Crystal, Case, Theory, Remark, Result
Li adatom on a freestanding 1T-phase PtSe2 monolayer, -, hybrid DFT (HSE06), -, equilibrium charge state at midgap 1 e; q_max (stable charge states) 1 e; q_min (stable charge states) -1 e
an isolated pair of neutral Ne and Na atoms, "lowest electronic state found, head-on collision, by centre-of-mass energy", scalar-relativistic MP2, not checked against measurements, apsis of the collision at 1000 eV 0.3181 Å; apsis of the collision at 3000 eV 0.1859 Å